Simulation summary

Compound & System & Functional & Remark & ¹⁰¹Ru isotropic hyperfine constant [MHz] & b(¹⁰¹Ru) [A∥ = a + 2b] [MHz] \\
\hline
alpha-Al$_2$O$_3$ & Ru interstitial defect, charge 0, spin 1, about S6 symmetry, nucleus: Ru with 2 Al at 2.20 Å and 6 O at 2.22 Å, part of the defect and with the most spin & HSE06 & transition-metal guests' couplings missed their lab check; the ground state is unsure; the orbital term is left out, and may be large & 118 & 5.62 \\